Simulation summary

formula  symmetry  case  functional  electron affinity χ [eV]
Ba₂GeSb₄S₁₀  P4₂/mbc, #135  (001) surface plane, terminated by 2 S, with Ba₂Ge beneath, from the bulk band edges  HSE  4.16